First-principles data

When Hf$_{5}$Rh$_{6}$Au (Immm) is calculated with r2SCAN meta-GGA, the bulk elastic modulus is 197 GPa.
When MnPdPt$_{2}$ (I4/mmm) is calculated with r2SCAN meta-GGA, the magnetic moment is 0.00 μB per atom.
When YZr$_{2}$Rh (Immm) is calculated with r2SCAN meta-GGA, the EFG V$_{zz}$ (Rh) is -2.72 ×10²¹ V/m² and the Rh quadrupolar asymmetry parameter η$_{Q}$ is 0.90.
When La$_{3}$Ti$_{2}$N$_{6}$ (I4/mmm) is calculated with r2SCAN meta-GGA, the wavelength of the reflectance dip is 480 nm and the dip reflectance is 27 %.
We ran r2SCAN meta-GGA on Fe$_{2}$NbSn (Fm-3m) and found that its partial DOS of Fe 3d states at E$_{F}$ per eV and Fe atom is 0.54, its partial DOS of Nb 4d states at E$_{F}$ per eV and Nb atom is 0.27, its partial DOS of Sn 5s states at E$_{F}$ per eV and Sn atom is 0.010 and its partial DOS of Sn 5p states at E$_{F}$ per eV and Sn atom is 0.12.
We ran r2SCAN+rVV10 on K2AgBi (Cmcm) and found that its number of electrons in occupied 6p states per Bi atom is 4.5 and its centroid of the occupied Bi 6p PDOS (E$_{VBM}$ = 0) is -0.88 eV.
We ran r2SCAN meta-GGA on RaAc2PdO5 (P4/mbm) and found that its distance to the convex hull is 0.0 meV per atom, its cohesive energy of the solid is 5.79 eV per atom, its D$_{calc}$ is 9.35 g/cm3 and its DFT+SOC formation energy is -2.810 eV per atom.
When C$_{6}$H$_{18}$Cl$_{2}$O$_{6}$P$_{2}$Pd (Cc) is calculated with r2SCAN+rVV10, the number of electrons in occupied 4d states per Pd atom is 9.0, the centroid of the occupied Pd 4d PDOS (E$_{VBM}$ = 0) is -1.82 eV, the number of electrons in occupied 1s states per H atom is 0.7, the centroid of the occupied H 1s PDOS (E$_{VBM}$ = 0) is -4.79 eV, the number of electrons in occupied 2p states per C atom is 3.0 and the centroid of the occupied C 2p PDOS (E$_{VBM}$ = 0) is -4.87 eV.
When VWCr$_{14}$ (Cmmm) is calculated with r2SCAN meta-GGA, the plasma energy ħω_p is 3.44 eV, the root-mean-square Fermi velocity is 5.22 ×10⁵ m/s, the electrical resistivity times electron MFP is 23.1 ×10⁻¹⁶ Ω m², the minimum unscreened plasma frequency is 3.19 eV, the largest principal plasma frequency is 3.73 eV and the ρ × λ (best axis) is 19.3 ×10⁻¹⁶ Ω m².
We ran r2SCAN meta-GGA on Li4Au5 (I4/mmm) and found that its interband part of Im ε(ω) at a photon energy of 3 eV is 6.2 and its interband part of Im ε(ω) at a photon energy of 5 eV is 5.0.
We ran r2SCAN meta-GGA on Nb$_{6}$GeSb (Pm-3) and found that its number of electrons in occupied 5s states per Sb atom is 1.3, its normalized first moment of the occupied Sb 5s projected density of states about E$_{F}$ is -10.67 eV, its number of electrons in occupied 5p states per Sb atom is 3.3 and its normalized first moment of the occupied Sb 5p projected density of states about E$_{F}$ is -4.22 eV.
We ran r2SCAN meta-GGA on GdCrPoO$_{6}$ (P-31c) and found that its formation energy from the elements is -2.09 eV per atom.
We ran r2SCAN meta-GGA on cesium hexafluoroiodate(V) (R-3) and found that its energy separation ΔE to the next valence band is 2.35 eV.
When IrPd$_{2}$Sn$_{4}$ (R-3m) is calculated with r2SCAN meta-GGA, the bulk elastic modulus is 113 GPa.
When NdCo2Si2 (I4/mmm, No. 139) is calculated with r2SCAN meta-GGA, the optical dielectric constant (real part, 633 nm) is -0.17 and the dielectric loss factor ε″ at 633 nm wavelength is 13.
When ScTa$_{5}$C$_{6}$ (C2/m) is calculated with r2SCAN meta-GGA, the volume is 11.2 Å^3/atom.
We ran r2SCAN meta-GGA on Sr$_{2}$YBiO$_{6}$ (Fm-3m) and found that its m$_{e}$* is 0.46 mₑ.
When SrGdCuTe3 (Cmcm) is calculated with r2SCAN+rVV10, the formation energy from the elements is -1.40 eV per atom.
We ran r2SCAN+U on Na3MnF6 (P21/c) and found that its hole effective mass at 8° from the normal to the ab plane is 36 mₑ and its b-axis hole mass m$_{h}$,b is 47 mₑ.
When Mg$_{6}$Ga$_{5}$Bi (Cmmm) is calculated with r2SCAN meta-GGA, the formation energy from the elements is -0.10 eV per atom.
When Mo$_{2}$CoNi (Pmmm) is calculated with r2SCAN meta-GGA, the theoretical energy band gap is 0.00 eV.
We ran r2SCAN meta-GGA on Zr$_{2}$Co$_{2}$Al (P4/mbm) and found that its absorption cross section per unit volume of a small sphere in water from 400 to 700 nm is 12 μm²/μm³ and its absorption cross section per unit volume of a small sphere in water from 700 to 1350 nm is 4.3 μm²/μm³.
We ran r2SCAN meta-GGA on ruthenium monoboride (I4$_{1}$md) and found that its density of states at the Fermi level is 0.61 per eV per atom.
We ran r2SCAN+U on CoMn$_{3}$O$_{8}$ (P6$_{3}$mc) and found that its distance to the convex hull is 92 meV per atom and its D$_{calc}$ is 4.94 g/cm3.
We ran r2SCAN meta-GGA on Ir$_{4}$Zn (I4/m) and found that its volume is 14.0 Å^3/atom.
We ran r2SCAN meta-GGA on Sr3Mn4Ge4 (I-43m) and found that its volume is 22.6 Å^3/atom.
When La$_{2}$TaIr$_{3}$ (R-3m) is calculated with r2SCAN meta-GGA, the EFG V$_{zz}$ (La) is 9.48 ×10²¹ V/m², the La quadrupolar asymmetry parameter η$_{Q}$ is 0.00, the modulus of the lanthanum nuclear quadrupole coupling e²Qq/h is 47.2 MHz, the highest La NQR frequency is 10.1 MHz, the EFG V$_{zz}$ (Ta) is -27.4 ×10²¹ V/m² and the Ta quadrupolar asymmetry parameter η$_{Q}$ is 0.00.
When Pt2Te (P63/mmc) is calculated with HSE06 hybrid DFT, the theoretical energy band gap is 0.00 eV.
We ran r2SCAN meta-GGA on EuPdSn (Pnma) and found that its mean Bader basin volume V$_{Bader}$ of Eu is 20.5 Å³, its mean Bader basin volume V$_{Bader}$ of Pd is 24.8 Å³ and its mean Bader basin volume V$_{Bader}$ of Sn is 25.8 Å³.
When Ba$_{2}$LaF$_{7}$ (Cm) is calculated with r2SCAN meta-GGA, the mean Bader basin volume V$_{Bader}$ of Ba is 23.4 Å³, the mean Bader basin volume V$_{Bader}$ of La is 17.5 Å³ and the mean Bader basin volume V$_{Bader}$ of F is 14.3 Å³.
We ran r2SCAN+U+rVV10 on KAg$_{2}$CrCl$_{6}$ (R3) and found that its formation energy from the elements is -1.23 eV per atom.
When CaNiCu$_{2}$ (R-3m) is calculated with r2SCAN meta-GGA, the plasma energy ħω_p is 5.36 eV, the root-mean-square Fermi velocity is 6.32 ×10⁵ m/s, the electrical resistivity times electron MFP is 11.2 ×10⁻¹⁶ Ω m², the minimum unscreened plasma frequency is 3.65 eV, the largest principal plasma frequency is 6.03 eV and the ρ × λ (best axis) is 9.02 ×10⁻¹⁶ Ω m².